Relaxed structures from a DFT study of In on Sn's site in SnO2 (P42/mnm)

They can include metastable forms and reference structures, such as a clean host or a free molecule. Learned potentials proposed many of the starting structures, and made any amorphous part.

A periodic cell (InO80Sn39, charge +1, net moment 2 μB), relaxed in HSE06:
120
Lattice="9.5191 -4.7596 -6.4013 -4.7596 -9.5191 6.4013 -9.5191 4.7596 -6.4013" pbc="T T T"
O 0.945 -0.946 -11.146
O 1.467 -3.3 -9.624
O -1.415 -1.479 -9.623
O -3.337 1.48 -9.586
O -3.85 -5.686 -8.009
O -0.896 -3.847 -8.01
O 3.841 -3.833 -8.012
Sn -2.352 -2.413 -8.008
Sn 2.376 -2.372 -8.009
O -3.788 -0.947 -8.023
O 0.908 -0.91 -8.01
O -5.637 0.853 -7.988
O -3.267 -8.069 -6.403
O -1.449 -6.198 -6.403
O 3.307 -6.208 -6.403
Sn -4.763 -4.764 -6.403
Sn 0.023 -4.766 -6.403
Sn 4.757 -4.747 -6.403
O -3.288 -3.319 -6.403
O 1.46 -3.29 -6.403
O 6.232 -3.302 -6.403
O -6.188 -1.482 -6.403
O -1.445 -1.477 -6.403
Sn -4.687 -0.076 -6.403
Sn 0.003 -0.011 -6.403
O -8.061 1.474 -6.403
O -3.331 1.467 -6.403
O -0.94 -8.587 -4.802
O 3.847 -8.587 -4.805
Sn 7.14 -7.16 -4.815
Sn -7.177 -7.103 -4.784
Sn -2.383 -7.121 -4.811
Sn 2.391 -7.137 -4.804
O -3.85 -5.686 -4.797
O 0.938 -5.679 -4.796
O 5.7 -5.683 -4.817
O -5.681 -3.843 -4.804
O -0.896 -3.847 -4.797
O 3.841 -3.832 -4.794
Sn -7.132 -2.386 -4.803
Sn -2.352 -2.413 -4.798
Sn 2.376 -2.372 -4.798
O -8.578 -0.918 -4.81
O -3.788 -0.947 -4.783
O 0.908 -0.91 -4.796
O -5.637 0.852 -4.818
Sn -7.039 2.277 -4.805
O -5.741 -8.546 -4.673
O -1.468 -10.975 -3.225
Sn -0.011 -9.496 -3.206
Sn 4.751 -9.516 -3.206
O -3.302 -8.091 -3.217
O 1.456 -8.054 -3.204
O 6.232 -8.073 -3.208
O -6.257 -6.181 -3.182
O -1.465 -6.222 -3.2
O 3.317 -6.225 -3.201
Sn -4.768 -4.757 -3.199
Sn 0.008 -4.777 -3.197
Sn 4.788 -4.788 -3.217
Sn -9.531 -4.737 -3.198
O -8.063 -3.295 -3.201
O -3.287 -3.313 -3.197
O 1.467 -3.301 -3.182
O -10.984 -1.463 -3.205
O -6.202 -1.466 -3.204
O -1.415 -1.479 -3.183
Sn -9.511 -0.017 -3.208
Sn -4.731 -0.028 -3.188
O -3.337 1.481 -3.22
Sn -4.84 -9.444 -3.121
O 0.945 -0.946 -1.66
Sn 2.342 -11.862 -1.621
O 0.892 -10.425 -1.602
O -0.94 -8.593 -1.607
O 3.838 -8.603 -1.601
Sn -7.179 -7.109 -1.591
Sn -2.391 -7.14 -1.603
Sn 2.388 -7.146 -1.601
O -8.639 -5.67 -1.594
O -3.857 -5.7 -1.605
O 0.941 -5.678 -1.595
O -10.459 -3.827 -1.603
O -5.672 -3.827 -1.6
O -0.908 -3.849 -1.603
Sn 2.48 -2.483 -1.6
Sn -11.903 -2.361 -1.593
Sn -7.128 -2.378 -1.601
Sn -2.379 -2.401 -1.59
O -8.581 -0.919 -1.608
O -3.819 -0.923 -1.588
O -5.721 -8.568 -1.543
In 4.573 -14.095 -0.002
O -1.474 -10.965 -0.002
O 3.302 -10.995 -0.002
Sn -0.022 -9.498 -0.002
O -3.307 -8.067 -0.002
O 1.452 -8.058 -0.002
O -11.007 -6.212 -0.002
O -6.26 -6.183 -0.002
O -1.463 -6.224 -0.002
Sn -4.77 -4.768 -0.002
Sn -0.005 -4.773 -0.002
Sn -9.536 -4.727 -0.002
O -8.062 -3.29 -0.002
O -3.301 -3.332 -0.002
O -1.428 -1.514 -0.002
O -5.721 -8.568 1.539
O 0.892 -10.425 1.599
O -0.94 -8.593 1.604
Sn -7.179 -7.109 1.588
Sn -2.391 -7.14 1.6
O -8.639 -5.67 1.59
O -3.857 -5.701 1.602
O -0.908 -3.848 1.599
Sn -4.84 -9.444 3.118
O -1.468 -10.975 3.222
O -3.302 -8.091 3.214
O -6.257 -6.181 3.178
O -5.741 -8.546 4.669

A periodic cell (InO80Sn39, net moment 1 μB), relaxed in HSE06:
120
Lattice="9.5191 -4.7596 -6.4013 -4.7596 -9.5191 6.4013 -9.5191 4.7596 -6.4013" pbc="T T T"
O 0.929 -0.933 -11.146
O 1.475 -3.323 -9.595
O -1.462 -1.477 -9.599
Sn 0 -0.008 -9.598
O -3.342 1.476 -9.588
O -3.842 -5.676 -8.009
O -0.912 -3.848 -8.004
O 3.836 -3.834 -7.995
Sn -2.372 -2.402 -8.006
Sn 2.382 -2.38 -8.001
O -3.82 -0.945 -7.999
O 0.925 -0.93 -7.998
O -5.644 0.853 -8
O -3.257 -8.042 -6.421
O -1.442 -6.197 -6.394
O 3.303 -6.215 -6.399
Sn -4.763 -4.767 -6.401
Sn 0.012 -4.76 -6.398
Sn 4.76 -4.756 -6.402
O -3.297 -3.312 -6.397
O 1.459 -3.296 -6.394
O 6.221 -3.303 -6.402
O -6.206 -1.471 -6.4
O -1.456 -1.469 -6.4
Sn -4.729 -0.037 -6.386
Sn 0 -0.007 -6.424
O -8.068 1.47 -6.425
O -3.321 1.462 -6.406
In -4.845 -9.438 -6.342
O -0.923 -8.595 -4.8
O 3.83 -8.603 -4.804
Sn 7.153 -7.154 -4.811
Sn -7.155 -7.128 -4.786
Sn -2.386 -7.143 -4.807
Sn 2.381 -7.142 -4.802
O -3.845 -5.683 -4.797
O 0.935 -5.676 -4.794
O 5.692 -5.692 -4.815
O -5.682 -3.838 -4.803
O -0.904 -3.834 -4.795
O 3.836 -3.841 -4.791
Sn -7.138 -2.382 -4.802
Sn -2.368 -2.394 -4.799
Sn 2.372 -2.372 -4.795
O -8.592 -0.925 -4.81
O -3.82 -0.928 -4.782
O 0.902 -0.904 -4.799
O -5.691 0.92 -4.819
Sn -7.16 2.398 -4.798
O -5.734 -8.551 -4.681
O -1.442 -10.99 -3.195
Sn -0.009 -9.513 -3.198
Sn 4.753 -9.519 -3.205
O -3.296 -8.059 -3.195
O 1.455 -8.06 -3.2
O 6.217 -8.073 -3.211
O -6.256 -6.179 -3.184
O -1.457 -6.221 -3.204
O 3.313 -6.231 -3.201
Sn -9.514 -4.753 -3.197
Sn -4.768 -4.762 -3.2
Sn -0.002 -4.771 -3.198
Sn 4.791 -4.796 -3.215
O -8.059 -3.299 -3.2
O -3.297 -3.307 -3.203
O 1.463 -3.302 -3.185
O -10.98 -1.461 -3.205
O -6.219 -1.454 -3.205
O -1.429 -1.47 -3.188
Sn -9.508 -0.008 -3.202
Sn -4.775 0.013 -3.202
O -3.324 1.473 -3.216
O 0.96 -0.963 -1.691
Sn 2.37 -11.893 -1.609
O 0.917 -10.436 -1.598
O -5.688 -8.599 -1.596
O -0.925 -8.595 -1.597
O 3.835 -8.603 -1.599
Sn -7.148 -7.142 -1.602
Sn -2.386 -7.139 -1.604
Sn 2.383 -7.146 -1.6
O -8.617 -5.683 -1.594
O -3.848 -5.688 -1.603
O 0.935 -5.679 -1.599
O -10.443 -3.828 -1.61
O -5.675 -3.827 -1.601
O -0.925 -3.848 -1.607
Sn 2.482 -2.486 -1.601
Sn -11.892 -2.357 -1.593
Sn -7.132 -2.378 -1.6
Sn -2.403 -2.392 -1.593
O -8.591 -0.926 -1.6
O -3.849 -0.92 -1.609
O -1.464 -10.973 0.009
O 3.3 -10.986 0
Sn -0.006 -9.515 0
O -3.303 -8.066 0
O 1.455 -8.061 0
O -10.997 -6.212 -0.024
O -6.242 -6.203 -0.008
O -1.461 -6.223 -0.001
Sn -4.769 -4.769 0
Sn -0.005 -4.764 -0.005
Sn -9.533 -4.742 -0.006
O -8.064 -3.297 -0.002
O -3.316 -3.33 0.005
O -1.472 -1.514 -0.021
O -5.72 -8.568 1.536
O 0.909 -10.436 1.6
O -0.927 -8.6 1.605
Sn -7.176 -7.111 1.588
Sn -2.383 -7.146 1.6
O -8.621 -5.669 1.591
O -3.853 -5.704 1.603
O -0.912 -3.854 1.602
Sn -4.847 -9.436 3.125
O -1.462 -10.98 3.217
O -3.298 -8.089 3.212
O -6.237 -6.204 3.185
O -5.708 -8.578 4.721

A periodic cell (InO80Sn39, charge -1), relaxed in HSE06:
120
Lattice="9.5191 -4.7596 -6.4013 -4.7596 -9.5191 6.4013 -9.5191 4.7596 -6.4013" pbc="T T T"
O 0.943 -0.946 -11.127
O 1.475 -3.325 -9.591
O -1.472 -1.465 -9.597
Sn -0.001 0 -9.608
O -3.33 1.474 -9.592
O -3.836 -5.671 -8.01
O -0.919 -3.832 -8.005
O 3.834 -3.84 -7.997
Sn -2.386 -2.379 -8.006
Sn 2.38 -2.378 -8.003
O -3.849 -0.921 -8.001
O 0.922 -0.923 -7.995
O -5.696 0.922 -8.001
O -3.252 -8.015 -6.404
O -1.436 -6.195 -6.404
O 3.301 -6.219 -6.404
Sn -4.761 -4.767 -6.404
Sn 0.004 -4.752 -6.404
Sn 4.767 -4.762 -6.404
O -3.305 -3.302 -6.404
O 1.46 -3.3 -6.404
O 6.216 -3.301 -6.404
O -6.221 -1.458 -6.404
O -1.466 -1.458 -6.404
Sn -4.77 0.006 -6.404
Sn -0.001 0 -6.404
O -8.063 1.457 -6.404
O -3.309 1.459 -6.404
O -0.909 -8.594 -4.795
O 3.83 -8.598 -4.804
Sn -7.129 -7.152 -4.796
Sn -2.376 -7.137 -4.809
Sn 2.379 -7.14 -4.804
Sn 7.133 -7.142 -4.809
O -3.836 -5.67 -4.797
O 0.927 -5.681 -4.804
O 5.666 -5.685 -4.795
O -5.683 -3.835 -4.806
O -0.919 -3.832 -4.802
O 3.834 -3.84 -4.81
Sn -7.141 -2.38 -4.804
Sn -2.386 -2.379 -4.801
Sn 2.38 -2.378 -4.804
O -8.598 -0.925 -4.805
O -3.849 -0.921 -4.806
O 0.922 -0.923 -4.812
O -5.696 0.922 -4.806
Sn -7.152 2.392 -4.796
O -5.706 -8.573 -4.726
O -1.432 -10.994 -3.19
Sn 0.007 -9.527 -3.201
Sn 4.754 -9.52 -3.205
O -3.29 -8.054 -3.195
O 1.46 -8.062 -3.202
O 6.209 -8.064 -3.205
O -6.237 -6.194 -3.19
O -1.452 -6.215 -3.205
O 3.298 -6.217 -3.202
Sn -9.512 -4.767 -3.205
Sn -4.765 -4.76 -3.201
Sn 0.003 -4.759 -3.205
Sn 4.75 -4.752 -3.201
O -8.06 -3.302 -3.204
O -3.31 -3.304 -3.2
O 1.475 -3.325 -3.216
O -10.971 -1.456 -3.201
O -6.222 -1.458 -3.204
O -1.472 -1.466 -3.211
Sn -9.516 0 -3.201
Sn -4.769 0.007 -3.205
Sn -0.001 0 -3.2
O -3.33 1.474 -3.216
O 0.943 -0.946 -1.68
Sn 2.39 -11.911 -1.61
O 0.934 -10.441 -1.6
O -5.684 -8.597 -1.594
O -0.913 -8.598 -1.6
O 3.836 -8.594 -1.6
Sn -7.142 -7.142 -1.602
Sn -2.376 -7.14 -1.605
Sn 2.379 -7.14 -1.602
O -8.596 -5.679 -1.596
O -3.843 -5.688 -1.604
O 0.921 -5.685 -1.6
O -10.428 -3.835 -1.611
O -5.689 -3.839 -1.602
O -0.926 -3.849 -1.609
Sn -11.895 -2.377 -1.597
Sn -7.141 -2.38 -1.602
Sn -2.386 -2.383 -1.597
Sn 2.367 -2.368 -1.61
O -8.592 -0.921 -1.602
O -3.853 -0.925 -1.611
O -1.453 -10.978 -0.002
O 3.301 -10.977 -0.002
Sn 0.008 -9.526 -0.002
O -3.296 -8.061 -0.002
O 1.459 -8.062 -0.002
O -10.978 -6.219 -0.002
O -6.222 -6.219 -0.002
O -1.456 -6.217 -0.002
Sn -9.529 -4.758 -0.002
Sn -4.766 -4.767 -0.002
Sn -0.001 -4.752 -0.002
O -8.063 -3.301 -0.002
O -3.326 -3.325 -0.002
O -1.509 -1.504 -0.002
In -0.001 0 -0.002
O 0.934 -10.441 1.596
O -5.684 -8.597 1.589
O -0.913 -8.598 1.596
Sn -7.142 -7.142 1.597
Sn -2.376 -7.14 1.6
O -8.596 -5.679 1.591
O -3.843 -5.688 1.599
O -0.926 -3.849 1.604
O -1.432 -10.994 3.186
O -3.29 -8.054 3.191
O -6.237 -6.194 3.186
O -5.705 -8.573 4.722
